DFT results

r2SCAN+D3(BJ)-ATM gives rhodium gallium boride (Rh$_2$GaB$_2$) (space group I4/mmm) a volume of 11.0 Å³/atom.
MS0 gives AgZnSH (space group R-3m) (on the lattice of NaZnSH) a calculated band gap of 2.09 eV.
MS2 predicts that RbKCd$_2$Cl$_4$Br$_2$ (space group I4/mmm) has a volume of 29.6 Å³/atom.
HSE03 gives V3C2N (space group C2/m) a density of states within about 0.4 eV of the Fermi level of 0.477 states/eV per atom.
HSE06 hybrid DFT gives SrCu$_3$S$_3$O (space group Pm) a volume of 19.8 Å³/atom.
TASK predicts that Ga2NP (space group R3m) (-2% uniaxial strain along [1-100]) has a calculated band gap of 0.00 eV.
DFT (PBEsol) gives Zn2PBr (space group I-42d) (-1.5% uniaxial strain along [001], other dimensions held) a static dielectric constant of 12.2.
GW (G0W0 from r2SCAN) gives SbRhF$_6$ (space group R-3) a calculated smallest direct gap of 3.762 eV.
DFT (PBEsol) predicts that CsSiTe$_3$ (space group P-1) has a volume of 37.9 Å³/atom.
MS2 gives sodium lithium phosphide (NaLi$_2$P) (space group Fm-3m) a calculated band gap of 1.92 eV.
WC gives barium yttrium selenide (BaY$_2$Se$_3$) (space group P-3m1) (constrained to the BaLa$_2$Se$_3$ lattice) a calculated band gap of 0.00 eV.
MACE-MPA-0 (machine-learned potential) gives TaNb2Sb3 (space group Imm2) (at 1.5 GPa) a lowest optical phonon at the zone centre (negative if imaginary) of 45.21 cm⁻¹.
HSEsol+SOC predicts that YPb2 (space group Cmcm) (-1.5% biaxial strain in the (100) plane) has a density of states within about 0.2 eV of the Fermi level of 0.490 states/eV per atom, an energy relative to the unstrained cell of 3.141 meV/atom and a mean in-plane stress, positive in tension of -1.313 GPa.
SevenNet-l3i5 (machine-learned potential) gives HfAuLi2 (space group F-43m) a volume of 17.0 Å³/atom.
r2SCAN meta-GGA gives BaMg$_2$Cu intermetallic (space group R3m) a density of states within about 0.2 eV of the Fermi level of 0.653 states/eV per atom, a mean Fermi velocity of 4.932 10⁵ m/s, a Drude plasma energy (mean over directions) of 4.423 eV, a Drude plasma energy (in the basal plane) of 4.959 eV, a Drude plasma energy (along c) of 3.083 eV and a resistivity times mean free path, ρλ (mean over directions) of 15.53 10⁻¹⁶ Ω m².
HSE06 hybrid DFT predicts that Ba2HfZrO6 (space group P4/mmm) (-1.6% biaxial strain in the (001) plane) has a calculated smallest direct gap of 4.906 eV.
r2SCAN meta-GGA predicts that MgAgAs-type ScAuSn (-3% uniaxial strain parallel to [001]) has a density of 8.930 g/cm³, a mean distance to the nearest neighbour of 2.794 Å, a shortest distance from Au to its first shell of neighbours of 2.794 Å, a longest distance from Au to its first shell of neighbours of 2.794 Å and a mean transverse strain of 1.036 %.
r2SCAN meta-GGA predicts that Hf$_2$SiGeO$_8$ (space group I-4m2) has a calculated band gap of 5.69 eV.
PBE0-1/3 gives HfSnS4 (space group P3m1) (-1.5% biaxial strain in the (0001) plane) a calculated smallest direct gap of 3.780 eV.
r2SCAN meta-GGA predicts that beryllium copper indium sulfide (Be$_2$CuInS$_4$) (space group I-42m) (constrained to the Be$_2$CuGaS$_4$ lattice) has a static dielectric constant of 8.6.
r2SCAN meta-GGA predicts that Cd4ZnS4Se (space group R3m) has a static dielectric constant of 9.2.
r2SCAN meta-GGA gives Ca$_2$GaIO$_6$ (space group R3) a lowest optical phonon at the zone centre (negative if imaginary) of 98.88 cm⁻¹.
PBEsol on HSE06 bands + SOC predicts that yttrium scandium indium nitride (YScInN$_3$) (space group P3m1) has an electron mobility at 300 K (mean over directions) of 179.2 cm²/(V s), an electron mobility at 300 K (in the basal plane) of 187.5 cm²/(V s), an electron mobility at 300 K (along c) of 162.6 cm²/(V s), an electron mobility at 300 K (in the strained plane, on average) of 187.5 cm²/(V s), an electron mobility at 300 K (normal to the strained plane) of 162.6 cm²/(V s) and a hole mobility at 300 K (mean over directions) of 120.3 cm²/(V s).
r2SCAN+D3(BJ)-ATM gives lutetium copper oxide (LuCuO$_2$) (space group P6$_3$/mmc) (biaxially strained by -0.5% in the (10-10) plane) a volume of 14.3 Å³/atom.
DFT (PBEsol) predicts that PtCoO$_2$ delafossite (pressure: 10 GPa) has a density of states within about 0.2 eV of the Fermi level of 0.158 states/eV per atom and a mean Fermi velocity of 6.656 10⁵ m/s.
r2SCAN meta-GGA gives Ag$_2$Cu$_2$Al$_7$In intermetallic (space group Fmm2) a mean distance from Al to its 10 nearest neighbours of 2.821 Å.
PET-MAD-S 1.6 (machine-learned potential) predicts that Cd$_2$Sn$_2$SSe$_2$Te (space group Pmm2) has a formation energy of -0.47 eV/atom.
DFT (PBEsol) gives gallium aluminum arsenide (GaAl$_2$As$_3$) (space group C222$_1$) a long-wavelength refractive index (mean over directions) of 3.277.
DFT (PBEsol) gives Ca2Ni3P4 (space group P-4m2) a phonon-limited resistivity at 300 K of 23.3 μΩ cm.
r2SCAN meta-GGA gives Ba$_2$Sr$_2$InGa$_3$Al$_4$ (space group I4mm) (shear strain of +4.5% between the [110] and [001] directions) a mean distance to the nearest neighbour of 2.931 Å, a shortest distance from In to its first shell of neighbours of 2.852 Å and a longest distance from In to its first shell of neighbours of 2.898 Å.
HSE06 hybrid DFT gives HgZnSn$_2$Bi$_4$ intermetallic (space group I-4) a volume of 36.5 Å³/atom.
HSE06 hybrid DFT predicts that SrCu$_2$SiAs (space group I4mm) (constrained to the SrPd$_2$SiAs lattice) has a calculated band gap of 0.00 eV.